Calculated properties

[N12] Ti3RuCu2 in P4/mmm, neutral Ru vacancy, 24-atom cell: density of states within about 0.4 eV of the Fermi level = 1.147 states/eV per atom, spin polarisation near the Fermi level = -0.52 %, largest spin moment on one atom = 0.500 μB
[DFT (PBEsol)] tetragonal Zn4Mg5 in I4/mmm, tetragonal, (100) surface, film thickness 8.7 Å (remark: doubtful): density of states within about 0.2 eV of the Fermi level = 0.480 states/eV per atom
[HISS] Ca5Pd4Au in P4/mmm, (110) surface, 9.9 Å film (remark: doubtful: it includes the strain energy of another functional's geometry): surface energy = 0.69 J/m2
[HISS] tetragonal Ru3Ta5 in P4/mmm, tetragonal: density of states within about 0.2 eV of the Fermi level = 0.661 states/eV per atom
[DFT-LDA] triclinic CaGe2O5 in P-1, triclinic, Re_Ca, on 1 of 4 sublattice sites: calculated widest gap near the Fermi level = 1.642 eV, calculated gap between filled and empty levels = 0.000 eV
[SevenNet-l3i5 (machine-learned potential)] CoCuAl3 in R3m (remark: without LO-TO splitting): top optical phonon = 336 cm-1
[HSE06 hybrid DFT] monoclinic InPdBa in C2/m, monoclinic, (001) surface, film thickness 5.7 Å (remark: doubtful): density of states within about 0.2 eV of the Fermi level = 0.578 states/eV per atom
[SevenNet-0 (machine-learned potential)] PdZn8 in I4/mmm, Mg substituting for Zn (next to 2 Pd and 10 Zn), 1 in 24: substitution energy = -0.28 eV
[r2SCAN meta-GGA] tetragonal GaZnIr2 in P4/mmm, tetragonal, V_Ga[0], pure-element reservoirs, 32-atom supercell (remark: doubtful): defect formation energy = 3.12 eV
[r2SCAN meta-GGA] monoclinic Al3Zn in C2/m, monoclinic, Cd_Zn, on 1 of 9 sublattice sites: density of states within about 0.4 eV of the Fermi level = 0.352 states/eV per atom
[N12] MgHf3Pd12 in P4/mmm, Co substituting for Pd (site 1 of 5), 1 in 24: spin polarisation near the Fermi level = -42.38 %, net spin moment of the cell = 2.255 μB, largest spin moment on one atom = 1.756 μB
[r2SCAN meta-GGA] CoC4N2H4Cl2 in Cmmm, sheet, 1 layer: electron affinity = 4.34 eV
[r2SCAN+D3(BJ)-ATM] VP2O7 in P1 (remark: doubtful): calculated widest gap near the Fermi level = 2.184 eV
[r2SCAN meta-GGA] tetragonal ordered Ba0.5Sr0.5SnN2 in I-4, tetragonal: shear modulus (Hill average) = 33.09 GPa, Young's modulus (Hill average) = 88.43 GPa, elastic constant C11 = 208.8 GPa, elastic constant C12 = 64.22 GPa, elastic constant C13 = 69.84 GPa, elastic constant C33 = 80.75 GPa
[PET-OMat-S (machine-learned potential)] tetragonal NiFeCaSi2 in I-4m2, tetragonal: elastic constant C44 = 81.33 GPa, Poisson's ratio (Hill average) = 0.223, longitudinal speed of sound in a polycrystal = 6.712 km/s, transverse speed of sound in a polycrystal = 4.007 km/s, elastic Debye temperature = 533.1 K
[PET-OMat-S (machine-learned potential)] monoclinic ordered Y2HfAs0.5P2.5 in C2/m, monoclinic: transverse speed of sound in a polycrystal = 3.252 km/s, elastic Debye temperature = 387.6 K